First-principles data

[r2SCAN] Mo-doped ZnO (P63mc, 6.25% of Zn sites substituted, 2.6×10²¹ cm⁻³), periodically repeated neutral dopants, lattice constants fixed at the undoped r2SCAN values, no SOC (remark: not checked against measurements): mean energy of the lowest majority-spin Mo d level in the conduction band (above the valence band edge) = 1.21 eV, bottom of the lowest majority-spin Mo d level in the conduction band (above the valence band edge) = 1.13 eV, top of the lowest majority-spin Mo d level in the conduction band (above the valence band edge) = 1.32 eV, filling of the lowest majority-spin Mo d level in the conduction band = 100 %, share on Mo of the lowest majority-spin Mo d level in the conduction band = 74 %